r2SCAN predicts that rhombohedral Al7P4As3 (space group R3) has a ΔE_f of -0.69 eV/atom. rev-vdW-DF2 predicts that tetragonal Al2AsBi (space group I-42d) (remark: doubtful: it includes the strain energy of another functional's geometry) has a ΔE_f of -0.18 eV/atom.